DFT results

At the r²SCAN level, MgAg2Zn [P4/mmm] shows a spectral reflectance R(λ) at 450 nm of 68 %, a spectral reflectance R(λ) at 550 nm of 76 %, a spectral reflectance R(λ) at 633 nm of 72 % and a spectral reflectance R(λ) at 650 nm of 72 %.
At the r²SCAN level, Zr5GeBi2 [No. 55] shows a spectral reflectance R(λ) at 450 nm of 41 %, a spectral reflectance R(λ) at 550 nm of 49 %, a spectral reflectance R(λ) at 633 nm of 50 % and a spectral reflectance R(λ) at 650 nm of 51 %.
At the r²SCAN level, La2NiPt3In2 [P3m1] shows a spectral reflectance R(λ) at 450 nm of 43 %, a spectral reflectance R(λ) at 550 nm of 47 %, a spectral reflectance R(λ) at 633 nm of 50 % and a spectral reflectance R(λ) at 650 nm of 52 %.
At the r²SCAN level, La2Ru2Sn [No. 15] shows a spectral reflectance R(λ) at 450 nm of 56 %, a spectral reflectance R(λ) at 550 nm of 53 %, a spectral reflectance R(λ) at 633 nm of 56 % and a spectral reflectance R(λ) at 650 nm of 57 %.
According to r²SCAN, Mg2Ir2In [Immm] has a spectral reflectance R(λ) at 450 nm of 46 %, a spectral reflectance R(λ) at 550 nm of 52 %, a spectral reflectance R(λ) at 633 nm of 54 % and a spectral reflectance R(λ) at 650 nm of 54 %.
According to r²SCAN, La3Rh2Pt2Ge4 [No. 71] has a spectral reflectance R(λ) at 450 nm of 42 %, a spectral reflectance R(λ) at 550 nm of 39 %, a spectral reflectance R(λ) at 633 nm of 43 % and a spectral reflectance R(λ) at 650 nm of 44 %.
According to r²SCAN, Hf3Ge2P [No. 71] has a spectral reflectance R(λ) at 450 nm of 51 %, a spectral reflectance R(λ) at 550 nm of 47 %, a spectral reflectance R(λ) at 633 nm of 46 % and a spectral reflectance R(λ) at 650 nm of 46 %.
At the r²SCAN level, Ca2MgCu4Si3 [No. 115] shows a spectral reflectance R(λ) at 450 nm of 45 %, a spectral reflectance R(λ) at 550 nm of 48 %, a spectral reflectance R(λ) at 633 nm of 59 % and a spectral reflectance R(λ) at 650 nm of 59 %.
According to r²SCAN, ThCd3 [No. 194] has a spectral reflectance R(λ) at 450 nm of 47 %, a spectral reflectance R(λ) at 550 nm of 63 %, a spectral reflectance R(λ) at 633 nm of 65 % and a spectral reflectance R(λ) at 650 nm of 65 %.
According to r2SCAN+rVV10, Sr4Sb2N [No. 139] has a spectral reflectance R(λ) at 450 nm of 27 %, a spectral reflectance R(λ) at 550 nm of 20 %, a spectral reflectance R(λ) at 633 nm of 16 % and a spectral reflectance R(λ) at 650 nm of 15 %.
At the r2SCAN+rVV10 level, BaMo6Te8 [R-3] shows a spectral reflectance R(λ) at 450 nm of 43 %, a spectral reflectance R(λ) at 550 nm of 41 %, a spectral reflectance R(λ) at 633 nm of 40 % and a spectral reflectance R(λ) at 650 nm of 39 %.
At the r²SCAN level, Sr4MgNb3O12 [No. 229] shows a spectral reflectance R(λ) at 450 nm of 13 %, a spectral reflectance R(λ) at 550 nm of 11 %, a spectral reflectance R(λ) at 633 nm of 9 % and a spectral reflectance R(λ) at 650 nm of 8 %.